First-principles data

Task: estimate the rev-vdW-DF2//r2SCAN+rVV10 result for the reaction H(surface) + HI(g) → I(surface) + H2(g) on 4H-SiC(000-1), with one H on each top C atom, after replacing 6.1 H per nm² by I (0.98 nm² cell) (remark: r2SCAN+rVV10 missed its lab check on metals; on the hexagonally stacked one of this polytype's two terraces).
Answer: integral reaction energy at this coverage, averaged from zero coverage 0.67 eV and avg. reaction energy, initial coverage 3.1 nm⁻², final coverage as stated 1.14 eV

Q: What does binary-encounter-Bethe (BEB) theory on Hartree-Fock orbitals with an ωB97M-V threshold give for gaseous TaCl2 (name: tantalum dichloride) (remark: not checked against measurements; a ground state's spin is unsure)?
A: The electron-impact total ionization cross section (TICS) at 10 eV is 0.413 Å², the electron-impact total ionization cross section (TICS) at 12 eV is 0.969 Å² and the electron-impact total ionization cross section (TICS) at 15 eV is 2.49 Å².

Q: What does r2SCAN+rVV10 give for an S atom (bonded to 2 H, and to Hf of the surface; donating an H bond to O) of intact adsorbed H2S on aminated monoclinic HfO2(001), with 3.8 bridging NH2 and 3.8 bridging OH per nm² (coverage 0.95 per nm²) (remark: the surface is metastable, as it has a lower form)?
A: The smallest bond length d(S–H) is 1.34 Å, the S-H bond length (max) is 1.37 Å, the r(S_ads–Hf_surf) is 3.07 Å, the H···acceptor distance of the hydrogen bond donated to O is 1.89 Å and the height above the topmost non-hydrogen atom of the adsorbate-free surface is 1.5 Å.

Task: estimate the HSE06 on r2SCAN geometries result for an O atom (bonded to 3 Ga; 3.80 Å from the defect) at an O vacancy (charge +2; the missing O was bonded to 2 Ga and 1 Zn; nearest metals Ga at 2.1 Å, Ga at 2.5 Å, Zn at 2.6 Å, Ga at 2.9 Å and Ga at 3.3 Å) in non-crystalline Ga-Zn oxide of metal composition Ga:Zn = 5:1 (remark: such values missed their lab check; a learned potential made the glass; includes a lasting rearrangement of the glass).
Answer: ¹⁷O quadrupolar coupling constant C_Q 5.59 MHz

Task: estimate the PBEsol result for the band of the torsion of OH bonded to Si (one mode per cell) at the reacting site after the step Mg-O-H* + HfCl4 → Mg-O-HfCl3* + HCl (earlier: MgCp2 binds at O-H and loses Cp as CpH, then H2O replaces the grafted group's Cp with OH, releasing CpH) on (101)-oriented alpha-cristobalite SiO2 with 4.9 Q3 Si-OH surface sites per nm² (computational cell 1.6 nm² in area) (remark: not checked against measurements; the product may have lower forms; less sure, as it couples to atoms that were held; rough, from few k-points).
Answer: IR intensity per cell summed over both in-plane directions 42 km/mol

Q: What does r2SCAN with semicore states give for an O atom (bonded to 3 Ga at 1.84 to 1.98 Å) in amorphous In-Ga-Zn oxide (In:Ga:Zn = 1:4:1) (defect-free, quenched sample 5) (remark: such values missed their lab check; a learned potential made the glass)?
A: The ¹⁷O quadrupolar coupling constant C_Q is 5.19 MHz.

Task: estimate the HSE06 result for a Pd dopant on a Ga site in beta-Ga2O3 (C2/m) (charge -1, spin 1, on the Ga site with 6 O at a mean 2.00 Å, about Cs symmetry, nucleus: O with 3 Ga at 1.84 to 2.03 Å and 1 Pd at 2.17 Å, 2.17 Å from the atom with the most spin, mean of 3 alike).
Answer: ¹⁷O Fermi contact term -31.9 MHz, anisotropic ¹⁷O hyperfine coupling constant b (A∥ = a + 2b) -7.55 MHz, ¹⁷O quadrupole coupling constant -2.85 MHz, asymmetry parameter of the electric-field-gradient (EFG) tensor 0.75, ∫(ρ↑ − ρ↓) dV over the atom's Voronoi cell 0.083 electrons and site-projected net spin of s character (PAW sphere) 0.008 electrons

Q: What does HSE06-D3(BJ)//r2SCAN+rVV10 with a ωB97M-V cluster correction give for the reaction GeH3SiH3(g) → GeH2SiH3* + H* (dissociative adsorption) at the two atoms of one dimer (bare Si and bare Si) on otherwise H-passivated Si(001)-(2 × 1) surface (simulation box cross-sectional area: 2.36 nm2) (remark: not checked against measurements)?
A: The reactant Ead (negative for exothermic adsorption) is -0.60 eV and the E(product) − E(separated reactants) is -2.80 eV.

Q: What does HSE06//r2SCAN+rVV10 give for the reconstructed fluorinated wurtzite ZnO(10-10) surface bearing F, after adsorption of 3.0 HF molecules per nm² (periodic surface cell, 1.34 nm² in area) (remark: a rebuilt layer, which a real surface needn't reach)?
A: The E_vac(modified) − E_vac(unmodified), each relative to the potential deep in the slab is -0.65 eV.

Q: What does ωB97M(2) with measured sublimation enthalpies and rev-vdW-DF2's formation energy of the solid give for the reaction Co(iPr-dad)2(g) + 2 SiH3N(CH3)2(g) → CoSi2(s) + 2 CH3NCH2(g) + 2 CH3CCH(g) + 3 C2H4(g) + 4 HCN(g) + 8 H2(g) (iPr-dad: 1,4-diisopropyl-1,4-diazabutadiene) (remark: the same calculation in ωB97M-V missed its lab check)?
A: The reaction enthalpy ΔH at T = 298 K is 12.49 eV.

Task: estimate the optB88-vdW//rev-vdW-DF2 result for the reaction SiH3Cl* → SiH2Cl* + H* on Si-terminated NiSi2(111) precovered with 15.6 Si per nm² (1.15 nm² cell) (remark: the same calculation in rev-vdW-DF2 missed its lab check on clean surfaces' barriers).
Answer: intrinsic activation energy of the surface step, from the adsorbed reactant 0.81 eV, transition-state energy relative to the gas-phase reactant 0.48 eV and transition-state energy relative to that on the clean surface, both referenced to the gas phase 0.28 eV

Task: estimate the binary-encounter-Bethe (BEB) theory on G0W0 levels//ωB97X-D3(BJ) result for gaseous LaCp3 (name: tris(cyclopentadienyl)lanthanum) (remark: not checked against measurements).
Answer: electron-impact total ionization cross section (TICS) at 50 eV 41.4 Å², electron-impact total ionization cross section (TICS) at 70 eV 43.1 Å², electron-impact total ionization cross section (TICS) at 100 eV 41.3 Å², electron-impact total ionization cross section (TICS) at 200 eV 32.1 Å², electron-impact total ionization cross section (TICS) at 500 eV 18.6 Å² and electron-impact total ionization cross section (TICS) at 1000 eV 11.2 Å²